Calculated properties

Formula; Space group; System; Method; Remark; Surface energy [J m-2]
CaPtAl; P4/nmm; (100) surface, 8.4 Å film; MS0; doubtful: it includes the strain energy of another functional's geometry; 1.1
CoPt5Ni4; P4/mmm; (110) surface, 3.8 Å film; r²SCAN; -; 2.3
rhodium aluminum sulfide (RhAl3S6); #148; (11-20) slab, 12.0 Å film; SevenNet-l3i5+D3(BJ) (machine-learned potential); -; 0.8
barium molybdenum fluoride (BaMoF6); #166; (11-20) slab, 3.7 Å film; r²SCAN+D3(BJ)-ATM; -; 0.3
palladium selenide (Pd5Se); #12; (010) slab, 4.3 Å film; DFT-LDA; doubtful: it includes the strain energy of another functional's geometry; 1.5
BaPdSn; P213; (001) surface, 10.6 Å film; SevenNet-l3i5 (machine-learned potential); -; 0.4
SrHN(100) slab; #63; 12.9 Å film; MACE-MPA-0 (machine-learned potential); -; 0.2
barium platinum silicide (BaPt4Si4); #87; (001) slab, 4.6 Å film; r²SCAN; -; 1.1
Cs3AuO (cesium auride oxide); #194; (10-10) slab, 13.4 Å film; vdW-DF3-opt1; doubtful: it includes the strain energy of another functional's geometry; 0.2
TlCuF3; I4/mcm; (100) surface, 8.9 Å film; SevenNet-l3i5 (machine-learned potential); -; 0.2
Hf2RhZn intermetallic; #123; (110) slab, 7.0 Å film; GGA-PBEsol; -; 1.9
ScCuOS; P4/nmm; (100) surface, 7.2 Å film; r²SCAN+D3(BJ)-ATM; doubtful: the cells may differ in a second way, such as a distortion that only some of them made, so their differences needn't come from the stated change; 1.0